DFT (PBEsol) run on Ti2Pd5 (C2/c), (001) surface, 3.5 Å film finished: N(E) within ~0.2 eV of EF = 0.910 states/eV per atom
vdW-DF3-opt2 run on TaNi2Al3 (P4/mmm) finished: N(E) within ~0.2 eV of EF = 0.384 states/eV per atom
HISS run on MoNbS2Se2 (C2/m), 2D sheet, layer count 1 finished: N(E) within ~0.2 eV of EF = 0.294 states/eV per atom
N12 run on Al2La3Sn2 (010) surface (Immm), 11.4 Å thick layer finished: N(E) within ~0.2 eV of EF = 1.132 states/eV per atom
DFT (PBEsol) run on HoTl3 (Pm-3m), (111) surface, 8.1 Å film finished: N(E) within ~0.2 eV of EF = 2.176 states/eV per atom, highest spin moment of any atom = 3.502 μ_B
HISS run on Au3Hf2Rh (P4mm) finished: N(E) within ~0.2 eV of EF = 0.313 states/eV per atom
DFT (PBEsol) run on CuPd2Sn4 (10-11) surface (R-3m), 11.0 Å thick layer (remark: doubtful) finished: N(E) within ~0.2 eV of EF = 0.351 states/eV per atom
DFT (PBEsol) run on Cd4Se5Sn (110) surface (I4/mmm), 11.4 Å thick layer finished: N(E) within ~0.2 eV of EF = 0.171 states/eV per atom
rev-vdW-DF2 run on GaRhRuZr (110) surface (F-43m), 6.6 Å thick layer finished: N(E) within ~0.2 eV of EF = 0.652 states/eV per atom
DFT-LDA run on Nb2CSe2 (R-3m) finished: N(E) within ~0.2 eV of EF = 0.228 states/eV per atom
r²SCAN+rVV10+SOC run on As5Sc6Se (010) surface (C2/m), 11.5 Å thick layer finished: N(E) within ~0.2 eV of EF = 0.312 states/eV per atom
HSE06 hybrid DFT run on NbPd2, (110) thin film, roughly 9 Å in thickness, outermost Nb sites occupied by Ta finished: N(E) within ~0.2 eV of EF = 0.506 states/eV per atom
DFT-LDA run on CMoV (P3m1) finished: N(E) within ~0.2 eV of EF = 0.495 states/eV per atom, mean Fermi velocity ⟨vF⟩ = 4.576 10⁵ m/s
N12 run on Co2CrIr (001) surface (Cmcm), 8.0 Å thick layer (remark: doubtful) finished: N(E) within ~0.2 eV of EF = 1.249 states/eV per atom, near-EF spin polarization = -28.03 %, highest spin moment of any atom = 1.651 μ_B
r²SCAN+D4 run on Ag3Cu (P-6m2), (11-20) surface, 5.6 Å film finished: N(E) within ~0.2 eV of EF = 0.361 states/eV per atom
DFT (PBEsol) run on NbNi2Pt6 (001) surface (C2/m), 11.5 Å thick layer finished: N(E) within ~0.2 eV of EF = 1.133 states/eV per atom